First-principles data

Crystal	Space group	Method	C11 [GPa]	C12 [GPa]	C13 [GPa]	C22 [GPa]	C23 [GPa]	C33 [GPa]
SrCa3Ru4O12	Pm	DFT-r2SCAN	274	120	173	343	121	288
Co7Ga3	C2/m	DFT-r2SCAN	287	143	126	332	74.0	347